Within SevenNet-l3i5 (machine-learned potential), ZnCdSn2O6 (Cm) ([001] axis strained uniaxially by -2.25%) is found to have an energy relative to the unstrained cell of 0.745 meV/atom and a uniaxial stress, positive in tension of -0.816 GPa.
Ba2HgO3 (C2/c) was studied in DFT (PBE) (remark: without LO-TO splitting), where its top optical phonon equals 473 cm⁻¹.
Within DFT-LDA, ReTe2 (P-3m1) (remark: doubtful: it includes the strain energy of another functional's geometry) is found to have an energy of formation of 0.38 eV per atom.
Cd6S3Se2Te (P4/mmm) was studied in DFT (PBE), where its volume equals 23.3 Å³ per atom.
K2TaNbO6 (R3m) (at a pressure of 6 GPa) was studied in DFT (PBEsol), where its volume equals 12.3 Å³ per atom.
ordered Ge1.5Si1.5N4 (Pm) was studied in HSE06 hybrid DFT, where its calculated smallest direct gap equals 4.959 eV.
BaNi2GeAs (Cm) was studied in WC, where its density of states within about 0.4 eV of the Fermi level equals 0.602 states/eV per atom.
Within r2SCAN meta-GGA, In3Ga2AlN6 (P3m1) is found to have a volume of 13.3 Å³ per atom.
LiFe2Tl (P6_3/mmc) was studied in DFT (PBE), where its net moment equals 1.18 μB per atom.
ordered GaP0.5As0.5 (Cm) ([001] axis strained uniaxially by -1.6%) was studied in GFN1-xTB (tight binding), where its volume equals 23.0 Å³ per atom.
MgGe2ZnO4 (P3m1) was studied in DFT (PBEsol), where its density equals 4.380 g/cm³, its mean distance to the nearest neighbour equals 2.002 Å, its lattice constant a equals 3.246 Å, its lattice constant c equals 12.42 Å and its mean distance from the Ge site to its 4 nearest neighbours equals 2.265 Å.
monoclinic InGaO3 (C2/m) (-0.8% biaxial strain in the (001) plane) was studied in DFT-LDA, where its mean electron mass equals 0.20 electron masses.
ScV3FeO8 (Cmc2_1) was studied in PBE+U, where its net moment equals 0.15 μB per atom.
Ga3AlAs3P (Amm2) was studied in DFT (PBEsol), where its mean electron mass equals 0.07 electron masses.
Within HSE06@PBE, Al2PAs (Cm) (+1.6% biaxial strain in the (001) plane) is found to have a calculated smallest direct gap of 2.464 eV.
Within DFT (PBEsol), Cd3BN3 (P4/mmm) ([100] axis strained uniaxially by +2%) is found to have a density of states within about 0.2 eV of the Fermi level of 0.083 states/eV per atom, an energy relative to the unstrained cell of 2.371 meV/atom and a uniaxial stress, positive in tension of 2.894 GPa.